First-principles data

We ran PBE0-D3(BJ) on the gas-phase reaction SiF4 → SiF3 + F and found that its ΔH_rxn at 298 K is 654.2 kJ/mol and its reaction entropy ΔS at T = 298 K and p = 1 bar is 158 J/(mol K).

When ScCl₃ + AlH₃ → ScHCl₂ + AlH₂Cl (gas-phase ligand exchange) is calculated with r2SCAN-D4//ωB97X-D3(BJ) (remark: not checked against measurements), the heat of reaction ΔH at 298 K is 61.9 kJ/mol.

We ran ωB97M-V//ωB97X-D3(BJ) on CoCl₂ + BH₃ → CoHCl + BH₂Cl (gas-phase ligand exchange) (remark: not checked against measurements) and found that its heat of reaction ΔH at 298 K is 57.1 kJ/mol, its reaction Gibbs free energy (T = 100 °C, p = 1 bar) is 49.4 kJ/mol, its reaction Gibbs free energy (T = 200 °C, p = 1 bar) is 46.8 kJ/mol, its reaction Gibbs free energy (T = 300 °C, p = 1 bar) is 44.0 kJ/mol and its reaction Gibbs free energy (T = 400 °C, p = 1 bar) is 41.0 kJ/mol.

We ran PBE0-D3(BJ) on the gas-phase reaction CH2CHCHCCCH2 → CH2CCHCCCH2 + H (remark: not checked against measurements) and found that its ΔH_rxn at 298 K is 366.9 kJ/mol and its reaction entropy ΔS at T = 298 K and p = 1 bar is 125 J/(mol K).